DFT results

tetragonal GaCd2Mg5 (No. 140) by r²SCAN -> formation energy per atom -0.08 eV/atom
rhombohedral Hf5Mg3N8 (No. 166) by r²SCAN -> formation energy per atom -1.73 eV/atom
Si2O3Se (Ima2) by r²SCAN+rVV10 -> formation energy per atom -2.35 eV/atom
hexagonal Au2Cu3Ba (No. 191) by r²SCAN -> formation energy per atom -0.24 eV/atom